Calculations on HgLiNaBr4 (space group No. 74) with r2SCAN+rVV10 yield a conduction-band effective mass of 0.29 m_0.
With r2SCAN+U, we obtain for CrIn2ZnF6 (space group No. 139) a conduction-band effective mass of 0.45 m_0.
With r2SCAN+rVV10, we obtain for C15H11N3O4S (space group No. 4) a conduction-band effective mass of 3.30 m_0.
Calculations on Ca6TeSe5 (space group C2/m) with r2SCAN+rVV10 yield a conduction-band effective mass of 0.40 m_0.
Calculations on CaAsO2Br (space group No. 11) with DFT (r2SCAN) yield a conduction-band effective mass of 0.93 m_0.
With DFT (r2SCAN), we obtain for EuVO8Se2 (space group No. 2) a conduction-band effective mass of 46.00 m_0.
Calculations on CdCu2GeTe2S2 (space group No. 5) with DFT (r2SCAN) yield a conduction-band effective mass of 0.11 m_0.
Calculations on KIn2TiCl6 (space group P-1) with r2SCAN+U+rVV10 yield a conduction-band effective mass of 4.70 m_0.
With r2SCAN+rVV10, we obtain for ZnSr2O2Br2 (space group No. 139) a conduction-band effective mass of 0.39 m_0.
Calculations on Bi3O4F (space group No. 166) with DFT (r2SCAN) yield a conduction-band effective mass of 0.53 m_0.
Calculations on ZnAgRbTe2 (space group No. 67) with r2SCAN+rVV10 yield a conduction-band effective mass of 0.48 m_0.
Calculations on AlAsO4 (space group No. 4) with DFT (r2SCAN) yield a conduction-band effective mass of 0.56 m_0.
Calculations on YTlCs2Br6 (space group No. 14) with r2SCAN+rVV10 yield a conduction-band effective mass of 0.94 m_0.
With DFT (r2SCAN), we obtain for Rb2S2O3·H2O (space group No. 12) a conduction-band effective mass of 0.79 m_0.
Calculations on CaNpP2O8 (space group No. 5) with DFT (r2SCAN) yield a conduction-band effective mass of 27.00 m_0.
Calculations on NiSrF5 (space group No. 15) with r2SCAN+U yield a conduction-band effective mass of 7.70 m_0.
With r2SCAN+rVV10, we obtain for C14H14CdN2O5S2 (space group No. 15) a conduction-band effective mass of 3.00 m_0.
Calculations on DyAgTe2 (space group P-421m) with r2SCAN+rVV10 yield a conduction-band effective mass of 0.48 m_0.
With r2SCAN+rVV10, we obtain for C7H5CuN4S (space group P21/c) a conduction-band effective mass of 5.70 m_0.
With DFT (r2SCAN), we obtain for Hg2LiRbF8 (space group No. 2) a conduction-band effective mass of 20.00 m_0.
With r2SCAN+rVV10, we obtain for C19H11NO2RuS (space group P-1) a conduction-band effective mass of 6.00 m_0.
Calculations on Ti4CaO9 (space group No. 85) with DFT (r2SCAN) yield a conduction-band effective mass of 1.40 m_0.
With DFT (r2SCAN), we obtain for Np2BaCsO7 (space group No. 123) a conduction-band effective mass of 3.00 m_0.
Calculations on NpNa2Cl5 (space group No. 63) with r2SCAN+rVV10 yield a conduction-band effective mass of 19.00 m_0.
With DFT (r2SCAN), we obtain for WDyO4Cl (space group No. 12) a conduction-band effective mass of 1.40 m_0.
Calculations on Na3Sr(CO3)(PO4) (space group P21) with DFT (r2SCAN) yield a conduction-band effective mass of 0.58 m_0.
With DFT (r2SCAN), we obtain for BiGeF7 (space group No. 4) a conduction-band effective mass of 0.90 m_0.
With r2SCAN+rVV10, we obtain for ZnIn2F4 (space group P21/m) a conduction-band effective mass of 0.58 m_0.
Calculations on Zn4MgTe5 (space group No. 156) with r2SCAN+rVV10 yield a conduction-band effective mass of 0.15 m_0.
Calculations on PtCs2O2 (space group No. 139) with r2SCAN+rVV10 yield a conduction-band effective mass of 44.00 m_0.
With DFT (r2SCAN), we obtain for Mg2Bi3Sb3O14 (space group No. 166) a conduction-band effective mass of 0.98 m_0.
With DFT (r2SCAN), we obtain for GaScMgS4 (space group No. 62) a conduction-band effective mass of 1.20 m_0.